r2SCAN meta-GGA gives hexagonal Zr3GeC2 [P63/mmc, hexagonal] an elastic constant C11 of 327 GPa, an elastic constant C12 of 94.0 GPa, an elastic constant C13 of 100 GPa, an elastic constant C33 of 301 GPa and an elastic constant C44 of 122 GPa.